Computed values

r2SCAN+rVV10 predicts that a 5-layer stack of MoS2 in AbA BcB CaC BcB CaC stacking (sites lettered from the bottom, anions in capitals) (remark: not checked against measurements) has an interlayer E_bind (per interface) of 22.13 meV Å⁻².